DFT results

* In$_{2}$AlP$_{3}$ [No. 156]: PBE cell volume per atom 24 A^3/atom
* Janus SnSSe [P3m1]: r2SCAN+rVV10 cell volume per atom 25 A^3/atom
* Cs2PNO6 [Pm], +2% biaxial strain in the (100) plane: PBEsol maximum first-shell bond length around cesium 3.688 Å, out-of-plane strain normal to (100) -2.462 %
* zincblende SiSn, uniaxial ε_[111] = +2%, ε$_{⊥}$ = 0: PBE0 (remark: doubtful: the step to a band edge, which was taken from another method's bands, may not hold here) calculated lowest direct bandgap 1.632 eV
* LaAl$_{2}$GaO$_{6}$ [No. 146]: PBEsol second-order elastic constant C$_{13}$ 101.5 GPa, second-order elastic constant C$_{33}$ 330.4 GPa, second-order elastic constant C$_{44}$ 73.21 GPa, Voigt-Reuss-Hill Poisson ratio ν$_{VRH}$ 0.293, longitudinal acoustic velocity (polycrystalline average) 7.340 km s⁻¹, S-wave velocity of the polycrystalline material 3.969 km s⁻¹
* SnSi$_{7}$ [No. 6]: B3PW91 calculated lowest direct bandgap 1.119 eV
* LN-type zinc metastannate: PBEsol (remark: doubtful) cell volume per atom 11 A^3/atom
* Ni3Fe [Pmmn], +4.5% shear strain between [100] and [001]: PBEsol N(E) within ~0.2 eV of E$_{F}$ 0.861 states/eV per atom, spin polarization near the Fermi level -62.52 %, highest spin moment of any atom 2.711 μ_B, elastic strain energy 5.338 meV per atom, τ 3.558 GPa; vs observed: unstrained Ni3Fe (Cu3Au type (L1_2), Pm-3m): ordered moment = 2.97 μB (for Fe, 298 K, neutron diffraction and magnetization)